DFT results

rhombohedral SmSI [R-3m], at 600 K by r²SCAN+rVV10 -> frequency at 50% cumulative lattice thermal conductivity for 100 nm grains 43 cm⁻¹, frequency at 90% cumulative lattice thermal conductivity for 100 nm grains 105 cm⁻¹
AgBiO2 [P21/m], at 300 K by r²SCAN+rVV10 -> frequency at 50% cumulative lattice thermal conductivity for 100 nm grains 44 cm⁻¹, frequency at 90% cumulative lattice thermal conductivity for 100 nm grains 215 cm⁻¹